## CoMn5(100) slab (Cmmm), 7.0 Å film
SOGGA results
remark: doubtful
electronic DOS in a window of about ±0.2 eV centered on the Fermi energy: 1.367 states/eV per atom
spin polarization ratio near the Fermi energy: -12.82 %
largest local magnetic moment (spin contribution): 3.167 μ_B

## Al2Ta3(100) slab (P4/mbm), 6.9 Å film
WC results
electronic DOS in a window of about ±0.2 eV centered on the Fermi energy: 0.796 states/eV per atom

## RhGa3 (P42/mnm), (100) surface, 12.9 Å film
GGA-PBEsol results
electronic DOS in a window of about ±0.2 eV centered on the Fermi energy: 0.391 states/eV per atom

## Co5IrNi (I4mm)
BLYP results
electronic DOS in a window of about ±0.2 eV centered on the Fermi energy: 1.260 states/eV per atom
spin polarization ratio near the Fermi energy: -43.01 %
largest local magnetic moment (spin contribution): 1.638 μ_B

## Au2CaSi2, thin (100)-oriented layer, about 11 Å thick, with Cu for the outermost Au
r²SCAN results
electronic DOS in a window of about ±0.2 eV centered on the Fermi energy: 0.396 states/eV per atom

## Fe7Mn(100) slab (I4/mmm), 7.9 Å film
HISS results
electronic DOS in a window of about ±0.2 eV centered on the Fermi energy: 0.266 states/eV per atom
spin polarization ratio near the Fermi energy: -0.06 %
largest local magnetic moment (spin contribution): 4.050 μ_B

## Ti3Nb2 (I4/mmm)
r²SCAN results
electronic DOS in a window of about ±0.2 eV centered on the Fermi energy: 1.625 states/eV per atom

## GaPd2Y, thin (100)-oriented layer, about 7 Å thick
HSE results
electronic DOS in a window of about ±0.2 eV centered on the Fermi energy: 0.521 states/eV per atom

## Nb6Mo5Al (Immm), (001) surface, 6.8 Å film
r²SCAN results
electronic DOS in a window of about ±0.2 eV centered on the Fermi energy: 1.056 states/eV per atom

## Al5NiRh2Ru2(110) slab (P4mm), 8.4 Å film
HSE results
electronic DOS in a window of about ±0.2 eV centered on the Fermi energy: 0.293 states/eV per atom

## BIr4Mg2Sc2(101) slab (I4/mmm), 18.7 Å film
DFT-LDA results
electronic DOS in a window of about ±0.2 eV centered on the Fermi energy: 0.258 states/eV per atom

## Ag2AuPt(11-20) slab (P-6m2), 8.4 Å film
r²SCAN results
electronic DOS in a window of about ±0.2 eV centered on the Fermi energy: 0.512 states/eV per atom

## B4TaV(11-20) slab (P6/mmm), 9.1 Å film
GGA-PBEsol results
electronic DOS in a window of about ±0.2 eV centered on the Fermi energy: 0.381 states/eV per atom

## Ru2Si2Yb(100) slab (I4/mmm), 6.2 Å film
r2SCAN+rVV10 results
remark: doubtful
electronic DOS in a window of about ±0.2 eV centered on the Fermi energy: 0.497 states/eV per atom

## AgLaMgSi2(100) slab (I-4m2), 4.2 Å film
r2SCAN+SOC results
electronic DOS in a window of about ±0.2 eV centered on the Fermi energy: 0.412 states/eV per atom

## Ga2NiY (Cmcm)
r²SCAN results
electronic DOS in a window of about ±0.2 eV centered on the Fermi energy: 0.365 states/eV per atom